Formula  Symmetry  Case  Theory  Remark  Result
TiOs2Si  #225  -  PET-MAD-S 1.6 (machine-learned potential)  -  lowest zone-center optical phonon frequency (negative if imaginary) 196.8 1/cm
Sr2BN2I  R-3m  -  M05  -  computed direct gap Eg,dir 5.341 eV
BaMgAsBr  #129  -2% isotropic strain within the (110) plane  PBEsol  without LO-TO splitting  ω_max(Γ) 273 1/cm
FeGa2Te4  P-42m  -1.2% uniaxial strain along [001]  HSE06  not the ground state  V/N 31.0 Å³/atom
MgCo  P4/mmm  -  r2SCAN+SOC  -  computed band-gap energy 0.00 eV
V5Pb  #65  -  PBEsol  -  lowest zone-center optical phonon frequency (negative if imaginary) 110.4 1/cm
NiW3B4  #8  [100]–[010] shear strain: +1.8%  MGGAC  -  average DOS within approximately ±0.2 eV of the Fermi level 0.326 states/eV per atom
CdBr2  #156  -  PET-OMAD-S+D3(BJ) (machine-learned potential)  -  V/N 26.8 Å³/atom